Calculated properties

| formula | space group | functional | result |
|---|---|---|---|
| tetragonal Ag<sub>2</sub>Bi<sub>2</sub>O<sub>2</sub>SeS | P4mm | r²SCAN | energy above hull 6 meV/atom; cohesive energy 3.39 eV/atom; density 8.73 g/cm³; formation energy with spin-orbit coupling -0.598 eV/atom |
| V6WMo2 | Fmmm | r²SCAN | states at Fermi level with spin-orbit coupling 1.05 per eV per atom |